{"compound": "NiCu2Al", "space_group": "I-4m2, no. 119", "system": "neutral Cu vacancy (V_Cu) (site 1 of 2), 32-atom cell, from the pure elements", "method": "rMS-RPBEl", "remark": "doubtful: it includes the strain energy of another functional's geometry", "E_form [eV]": 1.20}
{"compound": "HfPtSi", "space_group": "P21/m", "system": "neutral Pt vacancy (next to 6 Hf, 2 Pt and 4 Si), 36-atom cell, from the pure elements", "method": "r²SCAN+SOC", "remark": "doubtful: it includes the strain energy of another functional's geometry", "E_form [eV]": 2.93}
{"compound": "Ba3Sc2WO9", "space_group": "P-3m1", "system": "neutral Ba vacancy (site 1 of 2), 30-atom cell, from the pure elements", "method": "r²SCAN+D3(BJ)-ATM", "E_form [eV]": 9.76}
{"compound": "Sn2Ge11Si3", "space_group": "Pm", "system": "neutral Si vacancy (next to 1 Ge, 1 Si and 2 Sn), 32-atom cell, from the pure elements", "method": "HSE06", "remark": "doubtful: it includes the strain energy of another functional's geometry", "E_form [eV]": 2.15}
{"compound": "cubic Laves phase PuRu2", "system": "neutral Pu vacancy (V_Pu), 24-atom cell, Ru-rich", "method": "LDA", "remark": "doubtful: it includes the strain energy of another functional's geometry", "E_form [eV]": 3.19}
{"compound": "In5Al2P4Sb3", "space_group": "Cm, no. 8", "system": "neutral In-on-Al antisite defect (In_Al) (next to 4 P), 42-atom cell, from the pure elements", "method": "HSE06", "remark": "doubtful: it includes the strain energy of another functional's geometry", "E_form [eV]": 0.24}
{"compound": "InSb5Te9", "space_group": "P1", "system": "neutral Te vacancy (site 3 of 9), 30-atom cell, from the pure elements", "method": "optPBE-vdW", "remark": "doubtful: it includes the strain energy of another functional's geometry", "E_form [eV]": 1.41}
{"compound": "LaAl3Si", "space_group": "I4mm, no. 107", "system": "neutral La vacancy (V_La), 25-atom cell, from the pure elements", "method": "MACE-MPA-0 (machine-learned potential)", "E_form [eV]": 2.80}
{"compound": "W3Rh5", "space_group": "Amm2", "system": "neutral Rh-on-W antisite (site 3 of 3), 32-atom cell, Rh-rich", "method": "mBEEF", "remark": "doubtful: it includes the strain energy of another functional's geometry", "E_form [eV]": -0.46}
{"compound": "Cd5HgS3Se3", "space_group": "Cm", "system": "neutral Se vacancy (site 3 of 3), 36-atom cell, from the pure elements", "method": "MACE-MPA-0+D3(BJ) (machine-learned potential)", "E_form [eV]": 2.63}
{"compound": "BaAlBO3F2", "space_group": "P63/m, no. 176", "system": "neutral O vacancy (V_O), 48-atom cell, from the pure elements", "method": "r²SCAN+rVV10", "E_form [eV]": 6.60}
{"compound": "PdZrWSe6", "system": "neutral Se vacancy (site 2 of 6) in a sheet, 27-atom cell, from the pure elements", "method": "PBEsol", "E_form [eV]": 1.93}